DFT results

Compound & Symmetry & Method & Result \\
\hline
TlGaSSe & R3m & MACE-MPA-0+D3(BJ) (machine-learned potential) & elastic modulus C44 12.46 GPa; Poisson's ratio (Voigt–Reuss–Hill average) 0.273 \\
Ga7P2As2Sb3 & I-4m2 & PET-MAD-S 1.6 (machine-learned potential) & elastic modulus C44 48.67 GPa; Poisson's ratio (Voigt–Reuss–Hill average) 0.239; empirically predicted hardness HV 5.757 GPa; longitudinal wave speed cL in a polycrystal 4.641 km/s; vt (polycrystal) 2.719 km/s; Debye temperature from elastic wave velocities 309.0 K \\
AuNi₂Pb & Fm3̄m, No. 225 & PBEsol & elastic modulus C44 60.77 GPa; Poisson's ratio (Voigt–Reuss–Hill average) 0.401 \\
Al₃In₂Y₃Zn & P6̄2m, No. 189 & SevenNet-l3i5 (machine-learned potential) & elastic modulus C44 30.98 GPa; Poisson's ratio (Voigt–Reuss–Hill average) 0.346; longitudinal wave speed cL in a polycrystal 4.298 km/s; vt (polycrystal) 2.083 km/s; Debye temperature from elastic wave velocities 247.4 K \\
LiMgPtSn & F-43m & PBEsol & elastic modulus C44 76.35 GPa; Poisson's ratio (Voigt–Reuss–Hill average) 0.298; longitudinal wave speed cL in a polycrystal 4.275 km/s; vt (polycrystal) 2.293 km/s; Debye temperature from elastic wave velocities 299.5 K \\
BaGeP₂ & I4̄2d, No. 122 & SevenNet-0 (machine-learned potential) & elastic modulus C44 10.25 GPa; Poisson's ratio (Voigt–Reuss–Hill average) 0.385; longitudinal wave speed cL in a polycrystal 3.736 km/s; vt (polycrystal) 1.616 km/s; Debye temperature from elastic wave velocities 183.0 K \\
Al₄As₃In₂P₃ & P3m1, No. 156 & MACE-MPA-0 (machine-learned potential) & elastic modulus C44 25.46 GPa; Poisson's ratio (Voigt–Reuss–Hill average) 0.318; empirically predicted hardness HV 4.696 GPa; longitudinal wave speed cL in a polycrystal 5.529 km/s; vt (polycrystal) 2.857 km/s; Debye temperature from elastic wave velocities 331.1 K \\
AgPdTi₄Zr₆ & I4/mmm, No. 139 & PET-MAD-S 1.6 (machine-learned potential) & elastic modulus C44 53.25 GPa; Poisson's ratio (Voigt–Reuss–Hill average) 0.349; longitudinal wave speed cL in a polycrystal 4.441 km/s; vt (polycrystal) 2.138 km/s; Debye temperature from elastic wave velocities 263.2 K \\